Computed values

1. InBr3, sheet: HSE06@PBE calculated band gap 4.15 eV